Computed values

SCAN gives a neutral N-on-B antisite (NB) in a sheet of BN (32-atom cell) an E_vac − E_VBM of 4.70 eV. PET-MAD-S 1.6 (machine-learned potential) gives ZnHgB4C2Si2 [Pm] a formation energy from the elements of 0.39 eV atom⁻¹. DFT-PBEsol predicts that the (11-20) surface of FePtNi [P3m1] (6.6 Å film) has a total magnetic moment per atom of 1.32 μB/atom. PBE+D3(BJ) predicts that BAl2As2Sb [Imm2] (remark: doubtful: it includes the strain energy of another functional's geometry) has a formation energy from the elements of -0.08 eV atom⁻¹. DFT-PBE gives the (110) surface of Al2RhOs [Fm-3m] (4.2 Å film) an average DOS within approximately ±0.2 eV of the Fermi level of 1.157 states/eV per atom. DFT (LDA) gives Sc2GaInO6 [R3] (remark: doubtful: it includes the strain energy of another functional's geometry) a formation energy from the elements of -2.90 eV atom⁻¹. DFT-PBEsol predicts that the (110) surface of ordered Sn0.5Si0.5O2 [C2221] (10.2 Å film) has a conduction band minimum below the vacuum level of 5.90 eV. PET-OMAD-S (machine-learned potential) gives a Bi-for-Si substitution (BiSi) in chalcopyrite ZnSiAs2 [I-42d] (1 in 8) a ΔE_sub of 1.42 eV.